Calculated properties

Q: What does PBEsol+U give for a BeZn$_{4}$S$_{5}$(100) slab in I$\bar{4}$m2 (3.7 Å film) (remark: doubtful: it includes the strain energy of another functional's geometry)?
A: The surface energy σ is 0.47 J m-2.

Q: What does MACE-MPA-0 (machine-learned potential) give for Ti3Fe4Ga in P4/mmm?
A: The frequency of the lowest Γ-point optical mode (negative values denote imaginary frequencies) is 97.53 cm⁻¹.

Q: What does HSEsol give for La$_{4}$Pt in I4/m?
A: The mean density of states in a window of roughly ±0.4 eV centred on E$_{F}$ is 1.036 states/eV per atom.

Task: estimate the r2SCAN meta-GGA result for tin on the gallium site (14-fold site) in YPd$_{4}$Ga$_{8}$ in I4/mmm (3.12% Sn).
Answer: lattice parameter a 8.758 Å, lattice parameter c 5.551 Å, average distance from the impurity site to the 14 nearest atoms 3.034 Å and relative change in volume per atom 0.863 %

Task: estimate the DD-r²SCANH result for Sb substituting for Ge in Sr2MnGe2OS6 in P-421m (1 in 8) (remark: not the ground state).
Answer: calculated highest occupied to lowest unoccupied eigenvalue gap 1.999 eV, net spin magnetization integrated over the cell 19 Bohr magnetons and largest atomic spin magnetic moment 4.461 Bohr magnetons

Q: What does optB88-vdW give for an isolated sheet of Pt$_{2}$S$_{3}$Se in P2/m (1 layer)?
A: The IP is 6.25 eV.

Q: What does HSE06 hybrid DFT give for a FeCo$_{2}$Al$_{3}$(101) slab in P4/mmm (5.4 Å film) (remark: doubtful)?
A: The E$_{vac}$ − E$_{F}$ is 4.12 eV.

Q: What does r²SCAN+D3(BJ) give for Bi$_{2}$SSe$_{2}$ in Cm?
A: The Hill-averaged shear modulus G$_{H}$ is 20.73 GPa, the modulus of elasticity (Hill average) is 51.70 GPa and the polycrystalline Poisson's ratio ν (Hill average) is 0.247.

Q: What does DFT (PBEsol) give for aluminum on the cadmium site in Na$_{2}$CdSTe in P3m1 (1 in 9)?
A: The energy of substitution is 0.65 eV.

Q: What does r²SCAN+SOC give for HfNb$_{5}$C$_{4}$ in C2/m?
A: The volume per atom is 13.4 A^3/atom.

Q: What does HSE06 hybrid DFT give for a neutral Be vacancy (14-fold site) in Be12Mo in I4/mmm (52-atom cell)?
A: The mean density of states in a window of roughly ±0.4 eV centred on E$_{F}$ is 0.131 states/eV per atom.

Q: What does BEEF-vdW give for zinc on the magnesium site in MgLaYAg in P4mm (1 in 8)?
A: The energy of substitution is -0.47 eV.